Calculated properties

crystal	space group	system	theory	remark	ionization energy [eV]	experiment
ordered InSe0.75S0.25	Pmn21, #31	2D sheet, 1 ML	HSE06@PBE	doubtful	6.6	-
GaS	P63mc, #186	2D sheet, 2 layers thick	RPBE+D3	-	5.7	GaS (P63/mmc): ionisation energy 6.5 eV
GaAl4Sb5	R3m	(11-20) surface, 4.4 Å film	PBEsol	-	5.1	-
ordered InBr0.75Cl0.25	-	2D sheet	rSCAN	-	5.0	-
(11-20) CdPbSTe surface	R3m, #160	thickness t = 6.4 Å	RPBE	-	5.0	-
(11-20) ordered Sc0.5In0.5N surface	P3m1, #156	thickness t = 5.3 Å	PBEsol	-	4.5	-
Zr3Se2S4	P-1, #2	2D sheet, 1 ML	LDA	-	6.3	-
BiSbSeTe2	R3m, #160	2D sheet, 3 layers thick	PBEsol+D3(BJ)	doubtful	5.4	-
(100) CrCS surface	Pmn21, #31	thickness t = 4.3 Å	LDA	doubtful: the cell's symmetry or starting geometry may have kept it from a lower structure	4.5	-
(10-10) 2H-Si0.5Ge0.5 surface	-	d_slab = 16.9 Å, hydrogen termination	PBEsol	-	4.3	-
(0001) ilmenite-type SnZnO3 surface	-	thickness t = 9.5 Å	PBE	-	6.9	-
(010) GaIn2As2Sb surface	Imm2, #44	thickness t = 12.9 Å	LDA	-	4.7	-
AlN	Fm-3m	(001) surface, 8.1 Å film	PBE0@PBE	-	6.0	AlN (P63mc): ionisation energy 9.5 eV (air-exposed epitaxial film, unchanged after sputter and anneal, synchrotron ARUPS)
(100) HfO2 surface	Pca21, #29	thickness t = 10.4 Å	LDA	-	7.4	-
(010) AlIn2As3 surface	Cc, #9	thickness t = 6.4 Å	PBE	-	5.1	-
(11-20) wurtzite AlAs surface	-	thickness t = 8.0 Å	HSE06	-	6.0	AlAs (F-43m): ionisation energy 6 eV